Simulation summary

crystal; space group; system; theory; remark; result
WMo3Te8; P-6m2; V substituting for Mo (site 2 of 2), 1 in 9; rev-vdW-DF2; -; "lattice constant a 3.542 angstrom; unit-cell parameter c 27.93 angstrom; doped-site bond distance d_avg, averaged over the 6 nearest neighbours 2.693 angstrom; relative change in volume per atom -0.450 %"
CoPtNi; P4/nmm; (100) surface, 5.3 Å film; DFT (PBEsol); -; electron work function 5.22 eV
In2PN; P-4m2; -; hybrid DFT (HSE06); -; computed E_gap 0.00 eV
Bi3SbTe6; Pm; two-dimensional crystal, 1 layer; PBE+D3(BJ); doubtful; energy of cleavage 0.39 J m⁻²
LiRh2As; Fm-3m; -; BLYP; -; computed E_gap 0.00 eV
Ti2TaWN2; P4mm; (110) surface, 6.5 Å film; DFT (PBEsol); -; surface energy σ 1.84 J m⁻²
W2S3Se; P3m1; -; HSE06@PBE; -; "computed largest Eg near the Fermi energy 1.318 eV; computed gap between the highest occupied and lowest unoccupied levels 1.318 eV"
Ta5NbC3N3; Amm2; (010) surface, 13.6 Å film; DFT (r2SCAN); -; electron work function 4.53 eV
monoclinic In2Ge2O7; -; -; DFT (PBEsol); -; heat of formation -1.72 eV per atom
ScAgP2S6; P-31c; two-dimensional crystal, 1 layer; r2SCAN+D3(BJ); -; electron affinity χ 4.08 eV
TaMoSe4; C2/m; two-dimensional crystal, 1 layer; PBE+D3(BJ); -; computed E_gap 0.00 eV
ThPd; Pnma; -; DFT (PBEsol); -; average DOS within approximately ±0.4 eV of the Fermi level 0.883 states/eV per atom
ordered NiSi0.5Ge0.5; Pmc21; (010) surface, 11.3 Å film; DFT (PBEsol); -; surface energy σ 2.25 J m⁻²
FeCoSi4; R-3m; -; DFT (PBE); -; "lattice constant a 3.799 angstrom; unit-cell parameter c 18.60 angstrom; calculated density 4.865 g cm⁻³; mean NN distance 2.326 angstrom; smallest interatomic separation 2.325 angstrom"
W2CrN3; P1; -; DFT (r2SCAN); -; "average DOS within approximately ±0.4 eV of the Fermi level 0.357 states/eV per atom; spin polarization near the Fermi level 44.20 %; maximum local spin moment 2.377 μ_B"
ordered Na0.5Li0.5Ta0.5Nb0.5O3; R3; -; SevenNet-0 (machine-learned potential); -; Debye temperature (elastic) 434.4 K